DFT results

(010) Ti₇Nb₃ surface (space group C2/m), 9.2 Å thin film / DFT-HSE06 / density of states within about 0.2 eV of the Fermi level 1.093 states/eV per atom
(100) CaCo₂B₂N surface (space group I4/mmm), 6.9 Å thin film / DFT-HSE06 / density of states within about 0.2 eV of the Fermi level 0.221 states/eV per atom / largest spin moment on one atom 1.734 μB
(100) MgHfBi surface (space group P4/nmm), 8.7 Å thin film / vdW-DF3-opt1 / density of states within about 0.2 eV of the Fermi level 0.388 states/eV per atom
(110) CaMgAu₂ surface (space group P4/mmm), 4.8 Å thin film / DFT-r2SCAN (remark: doubtful) / density of states within about 0.2 eV of the Fermi level 0.678 states/eV per atom
Mn₃B₂ (space group P4/mbm) / AM05 / density of states within about 0.2 eV of the Fermi level 0.867 states/eV per atom / spin polarisation near the Fermi level 30.32 % / largest spin moment on one atom 1.260 μB
Mo₂C, (11-20) film, roughly 10 angstroms thick / DFT-PBEsol / density of states within about 0.2 eV of the Fermi level 0.854 states/eV per atom
(101) Pd₅AgZn₄ surface (space group P4/mmm), 11.4 Å thin film / HSEsol / density of states within about 0.2 eV of the Fermi level 0.223 states/eV per atom
Ca2Au2Al (space group C2/c), (100) surface, 4.9 Å film / DFT-r2SCAN (remark: doubtful) / density of states within about 0.2 eV of the Fermi level 0.619 states/eV per atom
Ca₅Mg (space group P4/mmm) / DFT-HSE06 / density of states within about 0.2 eV of the Fermi level 0.854 states/eV per atom
(110) Co₂PtNi₂Al₅ surface (space group P4/mmm), 8.0 Å thin film / DFT-PBEsol / density of states within about 0.2 eV of the Fermi level 0.562 states/eV per atom
(101) ScV₂ surface (space group I4/mmm), 9.0 Å thin film / DFT (LDA) / density of states within about 0.2 eV of the Fermi level 1.199 states/eV per atom
(110) TiVO₄ surface (space group Pmma), 5.3 Å thin film / WC / density of states within about 0.2 eV of the Fermi level 0.304 states/eV per atom / spin polarisation near the Fermi level 60.75 % / largest spin moment on one atom 1.273 μB
Fe₄Pt₅ (space group I4/mmm) / r2SCAN+rVV10 / density of states within about 0.2 eV of the Fermi level 0.784 states/eV per atom / spin polarisation near the Fermi level -55.76 % / largest spin moment on one atom 3.345 μB
In₃Se₄ (space group R3̄m), sheet, 1L / r2SCAN-L / density of states within about 0.2 eV of the Fermi level 0.172 states/eV per atom
(100) BaSrRhO₃ surface (space group C2/m), 6.5 Å thin film / DFT-PBEsol / density of states within about 0.2 eV of the Fermi level 0.408 states/eV per atom
L21 GdAu₂In / MS-PBEl / density of states within about 0.2 eV of the Fermi level 0.394 states/eV per atom / mean Fermi velocity 8.843 10⁵ m/s / spin polarisation near the Fermi level -21.26 % / largest spin moment on one atom 6.888 μB